* amorphous SiO2 with 4.1 OH per nm², MoOF4 adsorbed on a full inhibitor layer of acetic acid (bound by AcOH + OH* → C2H3O2* + H2O; 3.4 per nm²), 1.45 nm² cell: transition-state theory on r2SCAN+rVV10 (remark: not checked against measurements; one patch of a glass that a learned potential made; the slab has a lower form; with estimated vibrations) activation energy for molecular desorption from the Arrhenius equation at 400 °C 1.12 eV, log10 of the pre-exponential factor for molecular desorption in s⁻¹ at 400 °C 17.9, log10 of the first-order rate constant for molecular desorption in s⁻¹ at 250 °C 7.1, log10 of the first-order rate constant for molecular desorption in s⁻¹ at 400 °C 9.5, log10 of the first-order rate constant for molecular desorption in s⁻¹ at 550 °C 11.0